Calculated properties

| crystal | symmetry | system | theory | remark | ΔE_sub [eV] |
|---|---|---|---|---|---|
| MgScAg2F7 | Imm2 | Cl substituting for F (site 1 of 6), 1 in 28 | HSE06 | - | 2.07 |
| AuCu4In | F-43m | Cd substituting for In, 1 in 4 | AM05 | doubtful: it includes the strain energy of another functional's geometry | 0.16 |
| lithium vanadium selenide LiVSe2 | R3m, No. 160 | tin substitutional on vanadium (Sn_V), 1 in 7 | r²SCAN+rVV10 | doubtful: it includes the strain energy of another functional's geometry | 1.38 |
| Fe3Al intermetallic | Fm-3m, No. 225 | palladium substitutional on aluminum (Pd_Al), 1 in 8 | PBEsol | - | 1.51 |
| L10 FeNi | P4/mmm, No. 123 | lithium substitutional on iron (Li_Fe), 1 in 16 | PBEsol | - | 0.53 |
| magnesium cadmium zinc selenide MgCdZnSe3 | Imm2, No. 44 | iron substitutional on zinc (Fe_Zn), 1 in 5 | MACE-MPA-0 (machine-learned potential) | - | 1.59 |
| Nb3Au2 intermetallic | I4/mmm, No. 139 | chromium substitutional on gold (Cr_Au), 1 in 10 | PET-OMat-S (machine-learned potential) | - | 1.25 |
| barium lanthanum telluride Ba3LaTe4 | Cmmm, No. 65 | calcium substitutional on barium (Ca_Ba) (site 1 of 2), 1 in 12 | PET-MAD-S 1.6 (machine-learned potential) | - | 1.07 |
| yttrium ruthenium palladium silicide YRuPdSi2 | I-4m2, No. 119 | lead substitutional on silicon (Pb_Si), 1 in 10 | r²SCAN+SOC | doubtful: it includes the strain energy of another functional's geometry | 2.50 |
| yttrium silicide YSi2 | P6/mmm, No. 191 | bismuth substitutional on silicon (Bi_Si), 1 in 16 | optB88-vdW | doubtful: it includes the strain energy of another functional's geometry | 1.70 |
| Cu4CrSe4 | I-42m | W substituting for Cr, 1 in 4 | PET-OMat-S (machine-learned potential) | - | 1.17 |
| ordered Sc2As0.5Sb0.5Bi | P2/m, No. 10 | tellurium substitutional on antimony (Te_Sb), 1 in 4 | r²SCAN+SOC | doubtful: it includes the strain energy of another functional's geometry | -0.56 |